Simulation summary

formula; symmetry; functional; result
Sr3Co2WO9; C2/m, no. 12; r²SCAN+U shifted to the HSE06 gap; "theoretical absorption onset relative to the band gap 0.34 eV; direct absorption edge (α = 10 μm⁻¹) 2.98 eV; direct optical absorption coefficient α at λ = 589 nm 0.00 per μm; η_max of an ideal 0.5 μm thick solar cell (direct transitions only) 8.8 %"
Zr2VPd4As4; Pm; r²SCAN; "mean Zr Bader volume 13.8 Å3; mean V Bader volume 11.4 Å3; mean Pd Bader volume 18.0 Å3; mean As Bader volume 20.4 Å3"
ZrPdGa; P-6m2, no. 187; r²SCAN; "Fermi-level DOS projected onto Zr 4d orbitals (per eV per Zr atom) 0.99; Fermi-level DOS projected onto Pd 4d orbitals (per eV per Pd atom) 0.30; Fermi-level DOS projected onto Ga 4s orbitals (per eV per Ga atom) 0.035; Fermi-level DOS projected onto Ga 4p orbitals (per eV per Ga atom) 0.42"
Na2HoErS4; P2/m; r²SCAN; "density-of-states mass of conduction electrons 1.3 m₀; 300 K effective density of conduction-band states N_C 3.6e+19 cm⁻³; energy offset of the second conduction band from the first 0.00 eV; hole effective mass 0.96 m₀; hole density-of-states effective mass 1.9 m₀; effective DOS N_v (T = 300 K) 6.6e+19 cm⁻³"
Fe3Co2Ir4; C2/m, no. 12; r²SCAN; resistivity × MFP, worst axis 23.8 ×10⁻¹⁶ Ω m²
HfRu2RhB; P4/mmm, no. 123; r²SCAN; "minimum Rh–B interatomic distance 2.02 Å; minimum Ru–B interatomic distance 2.05 Å; minimum Hf–Ru interatomic distance 2.88 Å"
Pt3Sb2; P-3m1, no. 164; r²SCAN; electronic density of states at the Fermi level N(E_F) 0.40 per eV per atom
MoNiP8; P-31c, no. 163; r²SCAN; "wavelength at the reflectance minimum 390 nm; reflectance R(λ_dip) 47 %"
CaNb4O11; P6322, no. 182; r²SCAN; "occupation n_4d per Nb atom 2.4; occupied Nb 4d band center relative to the valence band maximum -3.72 eV; occupation n_2p per O atom 4.9; occupied O 2p band center relative to the valence band maximum -2.26 eV"
LiCa2IO6; P21/c, no. 14; r²SCAN; "mean Li Bader volume 3.1 Å3; mean Ca Bader volume 11.6 Å3; mean I Bader volume 8.1 Å3; mean O Bader volume 13.8 Å3"
K2Th2PuTe6; C2/m, no. 12; r²SCAN+rVV10; "mean Bader effective charge Q_B of K 0.80 e; mean Bader effective charge Q_B of Th 2.03 e; mean Bader effective charge Q_B of Pu 1.45 e; mean Bader effective charge Q_B of Te -1.19 e"
LaNi5Sn2; Immm, no. 71; r²SCAN; "V_zz(La) -10.4 ×10²¹ V/m²; η of the EFG at La 0.93; La quadrupolar coupling magnitude 52.0 MHz; highest nuclear quadrupole resonance frequency of lanthanum 10.1 MHz; V_zz(Sn) -13.1 ×10²¹ V/m²; η of the EFG at Sn 0.30"